Within DFT-r2SCAN, CaMnGe (P4/nmm, tetragonal) (remark: may be too low, without LO-TO splitting) is found to have a maximum phonon frequency of 240 1/cm.